DFT results

* monoclinic hafnium oxide (space group P2₁/c, monoclinic), calcium replacing hafnium (CaHf), N↑ − N↓ equivalent to 0 μB at q = 0 and 1 μB at q = -1, higher-lying local minimum at q = -1: HSE06 (remark: one charge is never the lowest (negative U); the carrier changes its orbital on the way; one vibration describes it poorly; the host also self-traps holes; such barriers missed their lab check, and real ones can be far lower) ΔEb for hole capture, q = -1 (classical, from potential energy curves along the configuration coordinate) 0.79 eV
* diamond cubic silicon (space group Fd-3m, cubic), arsenic at an interstitial site (Asᵢ), spin state with total moment 0 μB for defect charge +1 and 1 μB for defect charge 0: HSE06 (remark: one vibration describes it poorly; such barriers missed their lab check, and real ones can be far lower) ΔEb for hole capture, q = 0 (classical, from potential energy curves along the configuration coordinate) 0.05 eV, Marcus-theory energy barrier to hole capture, initial charge 0 0.01 eV